(110)-oriented CsCl-type AuSc surface, slab thickness = 14.2 Å / HSEsol / computed band gap 0.00 eV [experiment: bulk AuSc (CsCl type, Pm-3m): band gap = 0 eV (a metal, no gap)]
(110)-oriented tetragonal Sc5As4S surface (I4/m), slab thickness = 12.0 Å / HISS / computed band gap 0.00 eV
monoclinic SbS2 (C2/m) / HSE06+D3 / computed band gap 1.81 eV
NbCoP (P-62m), (10-10) surface, 5.2 Å film / HISS / computed band gap 0.00 eV
(001)-oriented monoclinic Ag5Pt2 surface (C2/m), slab thickness = 12.4 Å / LDA / computed band gap 0.00 eV
(10-10)-oriented rhombohedral AuPdPt2Mg4 surface (R-3m), slab thickness = 5.2 Å / BEEF-vdW / computed band gap 0.00 eV
rhombohedral AgNiPt2 (R-3m) / HSE / computed band gap 0.00 eV
UO2Cl, isolated sheet / HSE / computed band gap 2.44 eV
(110)-oriented orthorhombic Ta3HfSi2 surface (Fmm2), slab thickness = 8.8 Å / HISS+SOC / computed band gap 0.00 eV
Hf3RhCu2, (110) film, about 9 Å thick ({110} on the underlying cubic axes) / HSE / computed band gap 0.00 eV
(11-20)-oriented trigonal Ca3N2 surface (P-3m1), slab thickness = 5.8 Å / HSE / computed band gap 1.26 eV [experiment: bulk Ca3N2 (α, anti-bixbyite, Ia-3): band gap = 1.55 eV]
(110)-oriented tetragonal ordered W0.4Mo0.6 surface (I4/mmm), slab thickness = 6.7 Å / HSE / computed band gap 0.00 eV
monoclinic ZrHf2S2Se4 (C2/m), isolated sheet, 2L / LDA / computed band gap 0.50 eV
(11-20)-oriented hexagonal CuNiLa2Ge2 surface (P-6m2), slab thickness = 4.2 Å / HSE / computed band gap 0.00 eV
(110)-oriented tetragonal CuPdHf4 surface (P4/mmm), slab thickness = 11.2 Å / HSE / computed band gap 0.00 eV
SrY4In5 (P4/mmm) / HSE / computed band gap 0.00 eV
(110)-oriented tetragonal CuAuPt4 surface (P4/mmm), slab thickness = 9.8 Å / HSE / computed band gap 0.00 eV
PbCuY, (10-10)-oriented film, thickness ~8 Å, Ag replacing the outermost Cu atoms / r²SCAN / computed band gap 0.00 eV
PdAuSnSb, (11-20) film, about 8 Å thick, with In for the outermost Sn / HSE / computed band gap 0.00 eV
orthorhombic Co5MoTi6 (Immm) / PBEsol+DMFT / computed band gap 0.00 eV
AgRbS3, (001)-oriented film, ~10 Å thick, indexed on the ordered crystal's axes, outermost S replaced by O / HSE / computed band gap 2.03 eV
Rb2Hg3Sn2S8 (P-1) / r²SCAN / computed band gap 2.01 eV [experiment: Rb2Hg3Sn2S8 (monoclinic): band gap = 2.4 eV]
(110)-oriented cubic RuMnNbTi surface (F-43m), slab thickness = 8.6 Å / HSE / computed band gap 0.00 eV
orthorhombic GaScY (Pnma) / r²SCAN+SOC / computed band gap 0.00 eV